ordered NiGe0.5Si0.5 (Pmc2_1) (-0.8% [100] uniaxial strain) was studied in PET-OMat-S (machine-learned potential), where its volume equals 12.9 Å³ per atom.
Experiment gives unstrained LiF2H (R-3m) a refractive index of 1.408 (at 589 nm, greatest principal value). Within PBEsol, LiF2H (R-3m) ((11-20) in-plane biaxial strain of +1.5%) is found to have a lowest optical phonon at the zone centre (negative if imaginary) of 147.6 cm⁻¹, a mean electronic relative permittivity of 1.927 and a long-wavelength refractive index (mean over directions) of 1.388.
Within HSE06, AgBa2SbO6 (I4/m) is found to have a computed smallest direct gap of 2.245 eV.
Within r²SCAN, Fe3Ni (Immm) (at 2 GPa) is found to have a magnetic moment of 2.28 μB per atom.